reaction Sc(NH$_2$)$_2$(g) → Sc(NH$_2$)(g) + NH$_2$(g) by CCSD(T)//ωB97X-D3(BJ) (remark: not checked against measurements; spin-contaminated) -> D_0 3.85 eV
the gas-phase dissociation GeCl2(NEtMe) → GeCl2 + NEtMe by r²SCAN-D4//ωB97X-D3(BJ) (remark: not checked against measurements) -> D_0 1.23 eV
gas-phase dissociation NiF(dmap) → Ni(dmap) + F, dmap: 1-dimethylamino-2-propoxo by PBE0-D3(BJ)//ωB97X-D3(BJ) (remark: not checked against measurements) -> D_0 5.27 eV
gas-phase dissociation n-C4H10 → C2H5 + C2H5, parent molecule: butane by CCSD(T)//ωB97X-D3(BJ) (remark: not checked against measurements) -> D_0 3.70 eV
gas-phase dissociation ZrCp(NH2)3 → ZrCp(NH2)2 + NH2 by B2GP-PLYP-D3(BJ)//ωB97X-D3(BJ) (remark: not checked against measurements) -> D_0 4.05 eV
gas-phase dissociation SnCpMe3 → SnMe3 + Cp by B2GP-PLYP-D3(BJ)//ωB97X-D3(BJ) (remark: not checked against measurements) -> D_0 2.56 eV
gas-phase dissociation Hthd → (CH3)3CC(O)CHC(OH)C(CH2)(CH3)2 + H, parent molecule: 2,2,6,6-tetramethyl-3,5-heptanedione (enol) by PBE0-D3(BJ)//ωB97X-D3(BJ) (remark: not checked against measurements) -> D_0 4.19 eV
the gas-phase dissociation GeH2(thf) → GeH2 + THF, thf: tetrahydrofuran by ωB97M-V//ωB97X-D3(BJ) (remark: not checked against measurements) -> D_0 0.75 eV
gas-phase dissociation Zn(iPr)2 → Zn(iPr) + iPr by B2GP-PLYP-D3(BJ)//ωB97X-D3(BJ) (remark: not checked against measurements) -> D_0 2.47 eV
the gas-phase dissociation IrHCl3 → IrHCl2 + Cl by B2GP-PLYP-D3(BJ)//ωB97X-D3(BJ) (remark: not checked against measurements) -> D_0 2.45 eV
gas-phase dissociation WMe6 → WMe5 + CH3 by ωB97M-V//ωB97X-D3(BJ) (remark: not checked against measurements) -> D_0 1.51 eV
reaction TaCl$_4$(OH)(g) → TaCl$_4$(g) + OH(g) by PBE0-D3(BJ)//ωB97X-D3(BJ) (remark: not checked against measurements) -> D_0 4.27 eV